First-principles data

Task: estimate the MACE-MPA-0 (machine-learned potential) result for B2 TaMo.
Answer: mixing enthalpy (reference states: Mo and Ta, both in space group Im-3m) -191.3 meV per atom